First-principles data

Formula	Symmetry	Case	Theory	Result
Zn₃AsBr₂Cl	Pm, no. 6	-	PBEsol	hole mass (harmonic mean over directions) 0.278 m_e; shear modulus (Hill average) 12.17 GPa; Young's modulus (Hill average) 31.09 GPa; highest zone-centre vibration of the computed cell 297.1 cm⁻¹; energy of mixing from Zn3AsCl3 and Zn3AsBr3 in the Pm structure -4.645 meV/atom; Poisson's ratio (Hill average) 0.278
BiTeF	P3m1	-0.8% uniaxial strain along [11-20]	r2SCAN+D3(BJ)	volume 24.8 Å³/atom